Calculated properties

a Ge vacancy near the interface of SiO2 on Si0.75Ge0.25(110) strained to Si, 4.8 Å into the Si0.75Ge0.25 from interface 1, at a site bonded to 1 Ge + 3 Si / HSE06 (remark: one site in one model; the defect moves or rebonds away from this site; its rebonding leaves an atom further out short of a bond) / net spin magnetic moment in charge state -3: 1 μB / shortest distance between neighboring atoms across the vacancy, Si-Ge, charge state -3: 2.38 Å / maximum Hirshfeld spin moment on a single atom (Si), charge state -3: 0.19 μB
an O vacancy near the interface of HfO2/SiO2 on Si(001), 4.6 Å into the amorphous HfO2 from interface 3, the second interface of SiO2 with HfO2, at a site bonded to 3 Hf / HSE06 (remark: one site in one model) / net spin magnetic moment in charge state 0: 0.00 μB / shortest Hf···Hf separation across the vacancy, charge state 0: 3.52 Å
free-standing monolayer 2H-MoS₂ with Te replacing S next to a vacancy of S in the opposite S plane / HSE06 (remark: such sites, shapes and spins missed their lab check) / net spin polarization N_↑ − N_↓ in the +1 charge state: 1 μB / Te–Mo bond length to the nearest neighbor (q = +1): 2.67 Å / net Bader charge of Te in the +1 charge state: -0.09 e / net spin polarization N_↑ − N_↓ in the 0 charge state: 0.0 μB / Te–Mo bond length to the nearest neighbor (q = 0): 2.66 Å / net Bader charge of Te in the 0 charge state: -0.12 e
a Si dangling bond (backed by two O and one Si) with B in place of the Si near the interface of SiO2 on Si(001) (model 2), 0.9 Å into the amorphous SiO2 from interface 1 / HSE06 (remark: one site in one model) / net spin magnetic moment in charge state 0: 0.00 μB / length of the shortest bond formed by the B atom, with O, charge state 0: 1.364 Å / IAO partial charge on B (charge state 0): 0.43 e
C on Si's site near the interface of SiO2 on 4H-SiC(11-20), 2.0 Å into the amorphous SiO2 from interface 2, at a site bonded to 1 C + 3 O / HSE06 (remark: one site in one model) / net spin magnetic moment in charge state +1: 1 μB / length of the shortest bond formed by the C atom, with O, charge state +1: 1.280 Å / IAO partial charge on C (charge state +1): 0.81 e / maximum Hirshfeld spin moment on a single atom (C), charge state +1: 0.59 μB
an O vacancy with added 2 H near the interface of monoclinic HfO2(001) on amorphous SiO2, 5.9 Å into the monoclinic HfO2 from interface 1 / HSE06 (remark: one site in one model; its depth differs with its charge) / net spin magnetic moment in charge state -4: 0.00 μB
interstitial La in a-SiOₓ with stoichiometry parameter x = 1.75, q = 0, ensemble mean over amorphous models, lowest-energy site in each / r2SCAN (remark: the glass is a bond-switching model) / net spin magnetization: 1 μB
interstitial H near the Al₂O₃/InAs(001) interface, the InAs being In-terminated, 2.1 Å into the InAs from interface 2, the lower cation-terminated (001) face of InAs against Al2O3, bonded to 1 As at charge +1, bonded to 1 In at charge -1 / HSE06 (remark: one site in one model; a charge may be bound only by the small cell) / net spin magnetic moment in charge state 0: 1 μB / length of the shortest bond formed by the H atom, with As, charge state 0: 1.631 Å / IAO partial charge on H (charge state 0): -0.02 e / maximum Hirshfeld spin moment on a single atom (In), charge state 0: 0.23 μB
one H2O molecule on free-standing graphene with a 16-atom hole (four rings, fused as in pyrene) whose 10 rim atoms each carry one F, in its physisorption well / HSE06-D3(BJ) on r2SCAN+rVV10 geometries (remark: the spin state depends on the k-mesh) / total magnetic moment μ_tot (spin contribution): 0.95 μB
Ga on Al's site near the interface of amorphous Al2O3 on amorphous InGaZnO4, 4.9 Å into the amorphous Al2O3 from interface 2, at a site bonded to 5 O / HSE06 (remark: one site in one model) / net spin magnetic moment in charge state 0: 0.00 μB / length of the shortest bond formed by the Ga atom, with O, charge state 0: 1.850 Å / IAO partial charge on Ga (charge state 0): 1.17 e
zinc substituting for hafnium near the interface of amorphous HfO₂ on amorphous InGa₃Zn₂O₈, 6-coordinated site (all O) in amorphous HfO₂, 2.5 Å away from interface 2 / HSE06 (remark: one site in one model) / net spin magnetic moment in charge state -1: 1 μB / length of the shortest bond formed by the Zn atom, with O, charge state -1: 1.919 Å / IAO partial charge on Zn (charge state -1): 1.52 e / maximum Hirshfeld spin moment on a single atom (O), charge state -1: 0.80 μB
zinc substituting for hafnium near the interface of amorphous HfO₂ on amorphous InGaZnO₄, 6-coordinated site (all O) in amorphous HfO₂, 2.6 Å away from interface 2 / HSE06 (remark: one site in one model) / net spin magnetic moment in charge state 0: 0.00 μB / length of the shortest bond formed by the Zn atom, with O, charge state 0: 1.869 Å / IAO partial charge on Zn (charge state 0): 1.52 e
an adatom of S on free-standing monolayer InSe / HSE06 (remark: such sites, shapes and spins missed their lab check) / net spin polarization N_↑ − N_↓ in the +1 charge state: 1 μB / S–Se bond length to the nearest neighbor (q = +1): 2.15 Å / net Bader charge of S in the +1 charge state: -0.56 e / net spin polarization N_↑ − N_↓ in the 0 charge state: 0.0 μB / S–Se bond length to the nearest neighbor (q = 0): 2.19 Å / net Bader charge of S in the 0 charge state: -0.65 e
O on As's site near the interface of Al2O3 on As-terminated In0.5Ga0.5As(001), 9.4 Å into the In0.5Ga0.5As from interface 2, the lower As-terminated (001) face of In0.5Ga0.5As against Al2O3, at a site bonded to 2 Ga + 2 In / HSE06 (remark: one site in one model) / net spin magnetic moment in charge state -1: 0.00 μB / length of the shortest bond formed by the O atom, with Ga, charge state -1: 1.880 Å / IAO partial charge on O (charge state -1): -0.80 e
O vacancy near the interface of monoclinic ZrO₂ with its (001) face on amorphous SiO₂, d = 1.8 Å from interface 2 into the monoclinic ZrO₂ layer, site with 3 Zr nearest neighbours / HSE06 (remark: one site in one model) / net spin magnetic moment in charge state +1: 1 μB / shortest Zr···Zr separation across the vacancy, charge state +1: 3.63 Å / maximum Hirshfeld spin moment on a single atom (Zr), charge state +1: 0.31 μB
S vacancy complexed with NH near the amorphous SiO₂/monolayer MoS₂ interface, 1.5 Å from interface 1 in monolayer MoS₂ / HSE06+D3(BJ) (remark: one site in one model) / net spin magnetic moment in charge state 0: 0.00 μB
interstitial O near the interface of amorphous Al2O3 on β-Ga2O3(-201), 3.1 Å into the amorphous Al2O3 from interface 1, bonded to 2 Al + 1 O at charge +2, bonded to 3 Al at charge -2 / HSE06 (remark: one site in one model; its depth differs with its charge) / net spin magnetic moment in charge state -1: 1 μB / length of the shortest bond formed by the O atom, with Al, charge state -1: 1.834 Å / IAO partial charge on O (charge state -1): -0.64 e / maximum Hirshfeld spin moment on a single atom (O), charge state -1: 0.49 μB
N on O's site with added H near the interface of amorphous HfO2 on amorphous InGaZn4O7, 0.5 Å into the amorphous InGaZn4O7 from interface 1 / HSE06 (remark: one site in one model; the passivant doesn't stay bonded at the defect; its depth differs with its charge) / net spin magnetic moment in charge state +6: 0.00 μB
O vacancy with added NH near the interface of amorphous SiO₂ on amorphous InGaZnO₄, a-InGaZnO₄ side of interface 1, d = 3.3 Å / HSE06 (remark: one site in one model; the passivant doesn't stay bonded at the defect; its depth differs with its charge) / net spin magnetic moment in charge state +6: 0.00 μB
oxygen-vacancy–hydrogen complex near the interface of Al₂O₃-capped GaN(0001), 1.1 Å into amorphous Al₂O₃ from interface 2 (N face, (0001̄), of GaN) / HSE06 (remark: one site in one model; the passivant doesn't stay bonded at the defect; its depth differs with its charge) / net spin magnetic moment in charge state +2: 1 μB / length of the shortest bond formed by the H atom, with O, charge state +2: 1.064 Å / IAO partial charge on H (charge state +2): 0.39 e / maximum Hirshfeld spin moment on a single atom (Al), charge state +2: 0.33 μB
near-interface O vacancy complexed with 2 H atoms at Al₂O₃/Ge(001), d = 0.4 Å from interface 1 (upper Ge(001)/a-Al₂O₃ interface) into amorphous Al₂O₃ / HSE06 (remark: one site in one model; its rebonding leaves an atom further out short of a bond) / net spin magnetic moment in charge state +2: 0.00 μB
interstitial O near the SiO₂/Si₀.₅Ge₀.₅(001) interface, with Si₀.₅Ge₀.₅ strained to match Si, 0.9 Å inside Si₀.₅Ge₀.₅ from interface 2, neighbours 1 Ge + 1 Si (charge 0) and 2 Si (charge -2) / HSE06 (remark: one site in one model; its rebonding leaves an atom further out short of a bond; its depth differs with its charge) / net spin magnetic moment in charge state -1: 1 μB / length of the shortest bond formed by the O atom, with Si, charge state -1: 1.649 Å / IAO partial charge on O (charge state -1): -0.94 e / maximum Hirshfeld spin moment on a single atom (Ge), charge state -1: 0.26 μB
interstitial O near the interfaces of the Hf₀.₅Zr₀.₅O₂/SiO₂ stack on Si(001), 1.5 Å into the amorphous SiO2 from interface 3, the second interface of SiO2 with Hf0.5Zr0.5O2, bonded to 1 O + 1 Si at charge 0, bonded to 2 Si at charge -2 / HSE06 (remark: one site in one model) / net spin magnetic moment in charge state -1: 1 μB / length of the shortest bond formed by the O atom, with Si, charge state -1: 1.619 Å / IAO partial charge on O (charge state -1): -0.71 e / maximum Hirshfeld spin moment on a single atom (O), charge state -1: 0.51 μB
N vacancy with 2 H atoms added near the interface between Si₃N₄ and the polar faces of GaN, Si₃N₄/GaN interface 1, gallium-polar (0001) orientation of the GaN, 1.4 Å into the GaN / HSE06 (remark: one site in one model; its depth differs with its charge) / net spin magnetic moment in charge state 0: 1 μB / maximum Hirshfeld spin moment on a single atom (Ga), charge state 0: 0.19 μB